Calculated properties

At the r2SCAN+rVV10 level, TiCr2Hg2S6 [C2/m, No. 12] shows an electronic density of states N(E_F) with SO coupling of 0.18 per eV per atom.
At the DFT (r2SCAN) level, Hf3FeB7 [Cmcm] shows an electronic density of states N(E_F) with SO coupling of 0.27 per eV per atom and a binding energy per atom relative to free atoms (SOC included) of 6.84 eV atom⁻¹.
According to DFT (r2SCAN), TlMgGd2 [Fm-3m, No. 225] has an electronic density of states N(E_F) with SO coupling of 0.17 per eV per atom.
At the r2SCAN+rVV10 level, MnCoCuTe3 [P21/m, No. 11] shows an electronic density of states N(E_F) with SO coupling of 0.32 per eV per atom.
At the DFT (r2SCAN) level, RuBi2PbO8 [P2/m, No. 10] shows an electronic density of states N(E_F) with SO coupling of 0.10 per eV per atom.
At the DFT (r2SCAN) level, RuFe2Hf3 [P4/mmm, No. 123] shows an electronic density of states N(E_F) with SO coupling of 0.24 per eV per atom and a binding energy per atom relative to free atoms (SOC included) of 5.95 eV atom⁻¹.
At the r2SCAN+rVV10 level, La3Sb2P [Fddd, No. 70] shows an electronic density of states N(E_F) with SO coupling of 0.09 per eV per atom.
According to DFT (r2SCAN), Au2PtPd5 [Pbam, No. 55] has an electronic density of states N(E_F) with SO coupling of 1.13 per eV per atom.
According to DFT (r2SCAN), AuCu2Pt3 [Fddd, No. 70] has an electronic density of states N(E_F) with SO coupling of 0.45 per eV per atom.
At the r2SCAN+rVV10 level, HfNTe [Pmmn, No. 59] shows an electronic density of states N(E_F) with SO coupling of 0.27 per eV per atom.
According to r2SCAN+rVV10, Laves phase Bi2Cs [Fd-3m, No. 227] has an electronic density of states N(E_F) with SO coupling of 0.46 per eV per atom.
According to DFT (r2SCAN), Pt2Rh6Mo [C2/m, No. 12] has an electronic density of states N(E_F) with SO coupling of 0.97 per eV per atom.
At the DFT (r2SCAN) level, Hf6Ni16Ge7 [Fm-3m] shows an electronic density of states N(E_F) with SO coupling of 0.52 per eV per atom.
At the r2SCAN+rVV10 level, rock-salt LuBi [Fm-3m] shows an electronic density of states N(E_F) with SO coupling of 0.14 per eV per atom.
According to DFT (r2SCAN), HfTiIn2 [P4/mmm] has an electronic density of states N(E_F) with SO coupling of 0.61 per eV per atom.
At the r2SCAN+rVV10 level, Ta3Se2S4 [P3m1] shows an electronic density of states N(E_F) with SO coupling of 0.51 per eV per atom.
According to r2SCAN+rVV10, CuGaCr4Te8 [F-43m] has an electronic density of states N(E_F) with SO coupling of 0.11 per eV per atom.
According to DFT (r2SCAN), Ga2PtPdCa [I-4m2, No. 119] has an electronic density of states N(E_F) with SO coupling of 0.46 per eV per atom.
At the r2SCAN+rVV10 level, Ba3Pt2Zn2As4 [P-3m1] shows an electronic density of states N(E_F) with SO coupling of 0.40 per eV per atom.
According to DFT (r2SCAN), Al2Au6Cr [Fmmm, No. 69] has an electronic density of states N(E_F) with SO coupling of 0.25 per eV per atom.
At the DFT (r2SCAN) level, CaNiSb [Pnma] shows an electronic density of states N(E_F) with SO coupling of 0.55 per eV per atom.
At the DFT (r2SCAN) level, Hf4GeN2 [Cmcm, No. 63] shows an electronic density of states N(E_F) with SO coupling of 0.37 per eV per atom.
At the DFT (r2SCAN) level, La2PdSn3 [Cm] shows an electronic density of states N(E_F) with SO coupling of 0.53 per eV per atom.
According to DFT (r2SCAN), Mo4W4V3 [C2/m, No. 12] has an electronic density of states N(E_F) with SO coupling of 0.43 per eV per atom.